DFT results

rVV10 run on Al₂Ir₂FeMnZr₂ (space group #115) finished: bulk modulus K = 183 GPa
MACE-MPA-0 (machine-learned potential) run on AlPd₈ (space group #139) finished: bulk modulus K = 152 GPa
MACE-MPA-0 (machine-learned potential) run on InSc₂YC (space group #123) finished: bulk modulus K = 88 GPa
PET-MAD-S 1.6 (machine-learned potential) run on PdPb (space group Cmcm) finished: bulk modulus K = 78 GPa
PET-OMAD-S+D3(BJ) (machine-learned potential) run on Sb₄S₂Se₃Te (space group #6) finished: bulk modulus K = 44 GPa
PET-OMat-S (machine-learned potential) run on Ga₃PBiSb (space group #156) finished: bulk modulus K = 46 GPa
SevenNet-l3i5 (machine-learned potential) run on HfGa₂O₅ (space group #63) finished: bulk modulus K = 145 GPa
MACE-MPA-0 (machine-learned potential) run on MgSb4O8 (space group P-1) finished: bulk modulus K = 75 GPa
PBEsol run on LuI3O9 (space group P21/c) finished: bulk modulus K = 33 GPa
MACE-MPA-0 (machine-learned potential) run on RbMg4P3 (space group R-3m) finished: bulk modulus K = 45 GPa
GFN1-xTB (tight binding) run on Ga₄As₃Sb (space group #115), at the lattice parameters of In₄As₃Sb finished: bulk modulus K = 24 GPa
PET-OMAD-S (machine-learned potential) run on InZn₂Y₂ (space group #127) finished: bulk modulus K = 66 GPa
CHGNet 0.3.0 (machine-learned potential) run on Cu₂La₃O₇ (space group #139) finished: bulk modulus K = 153 GPa
PBEsol run on Ag₂BeGeS₄ (space group #121), at the lattice parameters of BeAg₂SnS₄ finished: bulk modulus K = 55 GPa
SevenNet-0 (machine-learned potential) run on HfZrSr₂O₆ (space group #12) finished: bulk modulus K = 156 GPa
SevenNet-0 (machine-learned potential) run on Mn2Ru4SiGe (space group P4/mmm), on the lattice of Mn2Co4SiGe finished: bulk modulus K = 446 GPa